Computed values

With MACE-MPA-0 (machine-learned potential), we obtain for Mo₂Ti (I4/mmm) a lowest optical phonon frequency at Γ (imaginary shown as negative) of 179.2 cm⁻¹.

Calculations on CaLa₂Ru (C2/m) with PET-MAD-S 1.6 (machine-learned potential) yield a lowest optical phonon frequency at Γ (imaginary shown as negative) of 48.33 cm⁻¹.

With PET-OMat-S (machine-learned potential), we obtain for RbScTe2 (R-3m) a lowest optical phonon frequency at Γ (imaginary shown as negative) of 62.24 cm⁻¹.

Calculations on GeScTe (P4/nmm) with DFT-PBEsol yield a lowest optical phonon frequency at Γ (imaginary shown as negative) of 78.73 cm⁻¹.

Calculations on Hg₃SSe₂ (Cmc2₁) with PET-OMat-S+D3(BJ) (machine-learned potential) yield a lowest optical phonon frequency at Γ (imaginary shown as negative) of 18.45 cm⁻¹.

With DFT-PBEsol, we obtain for ScZr5Ru4 (P4/mmm) a lowest optical phonon frequency at Γ (imaginary shown as negative) of 46.69 cm⁻¹.

Calculations on Ti3MoRu2 (P4/mmm) with DFT-PBEsol yield a lowest optical phonon frequency at Γ (imaginary shown as negative) of 107.0 cm⁻¹.

Calculations on Ni2AuSn (I4/mmm) with DFT-PBEsol yield a lowest optical phonon frequency at Γ (imaginary shown as negative) of 40.79 cm⁻¹.

With DFT-PBEsol, we obtain for SrAuP (I-4m2) a lowest optical phonon frequency at Γ (imaginary shown as negative) of 58.12 cm⁻¹.

With DFT-PBEsol, we obtain for LaPd6Te2 (I4mm) a lowest optical phonon frequency at Γ (imaginary shown as negative) of 44.77 cm⁻¹.

With DFT-PBEsol, we obtain for Ga₆Mn₅ (Immm) a lowest optical phonon frequency at Γ (imaginary shown as negative) of 69.92 cm⁻¹.

With DFT-PBEsol, we obtain for AlCu₂Pd (F-43m) a lowest optical phonon frequency at Γ (imaginary shown as negative) of 147.2 cm⁻¹.

Calculations on Pb4SnS2Se3 (R-3m) with DFT-PBEsol yield a lowest optical phonon frequency at Γ (imaginary shown as negative) of 34.00 cm⁻¹.

With DFT-PBEsol, we obtain for Ga₂In₃PSb₄ (Imm2) a lowest optical phonon frequency at Γ (imaginary shown as negative) of 30.71 cm⁻¹.

Calculations on CuPt₄ (R-3m) with PET-OMat-S (machine-learned potential) yield a lowest optical phonon frequency at Γ (imaginary shown as negative) of 35.93 cm⁻¹.

Calculations on NiSi₂Ta₂ (C2/m) with MACE-MPA-0 (machine-learned potential) yield a lowest optical phonon frequency at Γ (imaginary shown as negative) of 92.51 cm⁻¹.